crystal & space group & case & theory & remark & result \\
\hline
PbCuF4 & C2/m & - & r2SCAN & - & calculated band gap E_g 1.62 eV \\
Ga₂CuAsSe₂(110) & Cmc2₁, no. 36 & 11.9 Å slab & LDA+U & doubtful: it includes the strain energy of another functional's geometry & specific surface energy 0.46 J m-2 \\
TiNi2Al & Fm-3m & (110) surface, 4.1 Å film & r²SCAN+rVV10 & - & E_vac − E_F 4.40 eV \\
ordered In₀.₈₇₅Al₀.₁₂₅P₀.₅As₀.₅ & Pm, no. 6 & neutral Al-on-P antisite defect (site 3 of 4), 32 atoms per supercell, pure elements as reference & HSE06 & doubtful: it includes the strain energy of another functional's geometry & defect formation energy 2.70 eV \\
Sr-Pt-Bi compound Sr₆PtBi₂ & P6̄2m, no. 189 & (101̄0) face, 7.6 Å slab & PET-OMat-S (machine-learned potential) & - & specific surface energy 0.36 J m-2 \\
Ta-Ru-Al compound Ta₃Ru₂Al & P4/mmm, no. 123 & - & r²SCAN+SOC & - & calculated band gap E_g 0.00 eV \\
SnCu₂SSe₂(110) & Cmc2₁, no. 36 & 17.6 Å slab & HSE06 & - & calculated smallest direct gap 0.874 eV \\
Y-Pd-Ga compound YPdGa & Pnma, no. 62 & - & PBEsol & - & electronic DOS in a window of about ±0.4 eV centered on the Fermi energy 0.597 states/eV per atom \\
Hf-Rh-Cu compound Hf₄RhCu & P4/mmm, no. 123 & (110) face, 9.0 Å slab & BEEF-vdW & - & electronic DOS in a window of about ±0.2 eV centered on the Fermi energy 0.801 states/eV per atom \\
titanium telluride Ti₃Te₂ & I4/mmm, no. 139 & ultrathin sheet, 3-layer-thick film & rVV10 & - & electronic DOS in a window of about ±0.2 eV centered on the Fermi energy 0.986 states/eV per atom \\
platinum selenide PtSe₄ & P2₁/c, no. 14 & - & rVV10 & - & frequency of the lowest Γ-point optical mode (negative values denote imaginary frequencies) 57.96 1/cm \\
platinum gallium silicide Pt₂GaSi & P2₁/m, no. 11 & (001) face, 12.5 Å slab & HSE06 & doubtful: it includes the strain energy of another functional's geometry & specific surface energy 1.42 J m-2 \\
zirconium iridium phosphide ZrIr₅P & P4/mmm, no. 123 & Hf incorporated on the Zr sublattice, 1-in-4 replacement & PBEsol & - & substitution energy -0.25 eV \\
Cu-Zn-Ga compound CuZn₃Ga & Cmcm, no. 63 & (010) face, 23.0 Å slab & HISS & doubtful & E_vac − E_F 3.96 eV \\
yttrium zirconium nitride Y₅Zr₃N₈ & R3̄m, no. 166 & neutral Y vacancy defect (site 2 of 3), calculated in a cell of 32 atoms & HSE06 & - & electronic DOS in a window of about ±0.4 eV centered on the Fermi energy 0.117 states/eV per atom \\
Rb₂Li₄SbBi & Pmm2, no. 25 & neutral Rb interstitial, 32 atoms per supercell, pure elements as reference & SevenNet-0 (machine-learned potential) & - & defect formation energy 0.55 eV \\
indium selenide InSe & - & ultrathin sheet & r2SCAN & doubtful & directional harmonic mean hole mass ⟨1/m_h*⟩⁻¹ 3.943 m₀ \\
gallium aluminum nitride Ga₃Al₄N₇ & Cm, no. 8 & Zn incorporated on the Ga sublattice (site 1 of 3), 1-in-6 replacement & r2SCAN & - & substitution energy 2.73 eV \\
NbYN₂O & Pmc2₁, no. 26 & - & HSE12+SOC & - & Hill shear modulus 73.85 GPa; VRH Young's modulus 195.4 GPa; polycrystalline Poisson's ratio ν (Hill average) 0.323; v_L (polycrystal) 6.954 km s⁻¹; isotropic aggregate V_S 3.557 km s⁻¹; Debye temperature derived from elastic moduli 506.5 K \\
Nb-Sn compound Nb₂Sn & I4/mmm, no. 139 & - & HSE06 & - & electronic DOS in a window of about ±0.2 eV centered on the Fermi energy 0.329 states/eV per atom; mean magnitude of the group velocity on the Fermi surface 5.626 10⁵ m/s \\
hafnium zirconium nitride Hf₆ZrN₇ & C2/m, no. 12 & neutral Zr-on-Hf antisite defect (site 3 of 3), calculated in a cell of 42 atoms & HSE06 & - & electronic DOS in a window of about ±0.4 eV centered on the Fermi energy 0.268 states/eV per atom \\
In3Ga2AlN6 & R3 & Pb substituting for Ga (site 1 of 2), 1 in 4 & HSE06 & doubtful: the moment doesn't fit the electron count, so bands are partly filled on this k-mesh & calculated largest energy gap near the Fermi level 0.422 eV; calculated HOMO-LUMO energy gap ΔE_HL 0.000 eV; net spin magnetization integrated over the cell 0.750 Bohr magnetons; largest local magnetic moment (spin contribution) 0.137 Bohr magnetons \\
ordered Sn₀.₂₅Ge₀.₃₁₂₅Si₀.₄₃₇₅ & Cm, no. 8 & P incorporated on the Si sublattice (site 1 of 7), 1-in-14 replacement & HSE12 & - & electronic DOS in a window of about ±0.4 eV centered on the Fermi energy 0.143 states/eV per atom \\
titanium vanadium palladium silicide Ti₃VPdSi₃ & Pm, no. 6 & neutral Pd vacancy defect, calculated in a cell of 32 atoms & PBEsol & - & electronic DOS in a window of about ±0.4 eV centered on the Fermi energy 0.823 states/eV per atom \\